First-principles data

* MnB2 (P6/mmm), uniaxially strained by +2.4% along [0001]: PBEsol density of states within about 0.4 eV of the Fermi level 0.273 states/eV per atom, largest spin moment on one atom 2.227 μB, magnetocrystalline anisotropy (positive for an easy axis) -0.022 meV/atom, magnetocrystalline anisotropy per volume (positive for an easy axis) -0.470 MJ/m³, orbital moment of the most magnetic element 0.006 μB, energy relative to the unstrained cell 3.841 meV/atom [experimental value: unstrained MnB2 (P6/mmm): ordered moment = 2.6 μB (for Mn, 77 K)]